First-principles data

Task: estimate the r2SCAN result for X2-Y2SiO5 (C2/c) (+0.5% biaxial strain in the (010) plane) (remark: doubtful).
Answer: hole eff. mass (directional harmonic avg.) 2.077 m_e

Task: estimate the SOGGA result for Pb2In2O5 (lead indium oxide) (Immm) (remark: doubtful).
Answer: hole eff. mass (directional harmonic avg.) 1.958 m_e

Q: What does r2SCAN give for In5GaAlP7 (indium gallium aluminum phosphide) (R3m) (ε_biax = -1.2% in the (0001) plane)?
A: The hole eff. mass (directional harmonic avg.) is 0.245 m_e, the E_strain is 3.387 meV atom⁻¹ and the ⟨σ_∥⟩ (tension positive) is -1.904 GPa.

Q: What does r2SCAN+D3(BJ)-ATM give for C3H7NO2Se (P212121) (keeping the C3H7NO2S lattice) (remark: doubtful)?
A: The hole eff. mass (directional harmonic avg.) is 7.108 m_e.

Q: What does TASK give for Cd2Ge3O8 (C2/m) (remark: doubtful)?
A: The hole eff. mass (directional harmonic avg.) is 1.871 m_e.

Q: What does r2SCAN give for cubic tin(IV) oxide (Pa-3) (sheared by +3.38% between the [110] and [001] axes) (remark: doubtful)?
A: The hole eff. mass (directional harmonic avg.) is 2.264 m_e.

Q: What does r2SCAN+rVV10 give for PtSn4S8Se2 (P3m1)?
A: The hole eff. mass (directional harmonic avg.) is 1.542 m_e.

Task: estimate the r2SCAN result for SrScAgTe3 (C2/m).
Answer: hole eff. mass (directional harmonic avg.) 0.310 m_e, arithmetic mean of the Voigt and Reuss shear moduli 21.65 GPa, polycrystalline Young's modulus (Hill) 55.87 GPa, relative energy E_rel (reference: P21/m structure) 47.69 meV atom⁻¹ and ν (Hill average) 0.290

Q: What does PBEsol give for CsAuHgS2 (cesium gold mercury sulfide) (Cmme) (remark: doubtful)?
A: The hole eff. mass (directional harmonic avg.) is 0.643 m_e.

Q: What does r2SCAN+D3(BJ) give for C6H6N2O2Te (P-1)?
A: The hole eff. mass (directional harmonic avg.) is 2.170 m_e.

Q: What does r2SCAN+D3(BJ) give for germanium disulphide (P21/c) (remark: doubtful)?
A: The hole eff. mass (directional harmonic avg.) is 0.808 m_e.

Q: What does rSCAN give for BrI (Cmcm) (-3% biaxial strain parallel to (001), zero out-of-plane strain) (remark: doubtful)?
A: The hole eff. mass (directional harmonic avg.) is 1.389 m_e.

Q: What does r2SCAN+D3(BJ) give for C8H6S2 (P21/c) (under uniaxial strain of +1.5% in the [001] direction) (remark: doubtful)?
A: The hole eff. mass (directional harmonic avg.) is 3.867 m_e.

Task: estimate the vdW-DF-C09 result for chloranil (C6Cl4O2) (1.5 GPa).
Answer: hole eff. mass (directional harmonic avg.) 1.547 m_e

Q: What does PBEsol give for Mg4CdZnS6 (P2/m)?
A: The hole eff. mass (directional harmonic avg.) is 0.743 m_e, the arithmetic mean of the Voigt and Reuss shear moduli is 47.58 GPa, the polycrystalline Young's modulus (Hill) is 119.6 GPa, the ν (Hill average) is 0.256 and the longitudinal sound velocity v_l (polycrystalline) is 6.280 km s⁻¹.

Task: estimate the PBEsol result for lanthanum zirconium oxide (C2/m) (remark: doubtful).
Answer: hole eff. mass (directional harmonic avg.) 1.610 m_e

Q: What does r2SCAN give for an atomically thin sheet of InGaSSe (biaxial in-plane strain ε = +0.75%)?
A: The hole eff. mass (directional harmonic avg.) is 0.609 m_e, the E_strain is 0.650 meV atom⁻¹ and the average in-plane stress σ_2D (+ tensile, − compressive) is 0.332 N/m.

Q: What does SCAN+rVV10 give for MgCdHg2S4 (magnesium cadmium mercury sulfide) (Pmm2)?
A: The hole eff. mass (directional harmonic avg.) is 0.295 m_e.

Task: estimate the PBEsol result for Cd3Zn2Se3Te2 (Cm) (under uniaxial strain of -1.5% in the [100] direction).
Answer: hole eff. mass (directional harmonic avg.) 0.404 m_e, E_strain 1.236 meV atom⁻¹ and σ (uniaxial, tension positive) -0.899 GPa

Q: What does TASK give for Ba3MgTa2S9 (barium magnesium tantalum sulfide) (P-3m1)?
A: The hole eff. mass (directional harmonic avg.) is 0.615 m_e.

Q: What does r2SCAN give for Ag2CuAsO4 (P1) (remark: doubtful: the gap is so narrow that the bands may be inverted)?
A: The hole eff. mass (directional harmonic avg.) is 2.821 m_e.

Q: What does PBEsol give for Pb3ZrTi2O9 (Pm) (+1.6% uniaxial strain along [001]) (remark: doubtful)?
A: The hole eff. mass (directional harmonic avg.) is 0.533 m_e.

Q: What does r2SCAN+D3(BJ) give for CaBaP2Te3Se3 (P1) (remark: doubtful)?
A: The hole eff. mass (directional harmonic avg.) is 0.638 m_e.

Q: What does GLLB-SC give for C7H8N4S (P21)?
A: The hole eff. mass (directional harmonic avg.) is 5.620 m_e.